DFT results

We ran PET-OMAD-S (machine-learned potential) on Al3As4Ga3Sb2 (space group P3m1) and found that its volume is 25 Å³/atom.

We ran vdW-DF2 on CdHg2Te4Zn (space group R3m) and found that its volume is 38 Å³/atom.

We ran HSE on CaPb3Ge2O8 (space group C2) and found that its volume is 16 Å³/atom.

We ran BEEF-vdW on CoCuV6 (space group Pm-3) and found that its volume is 13 Å³/atom.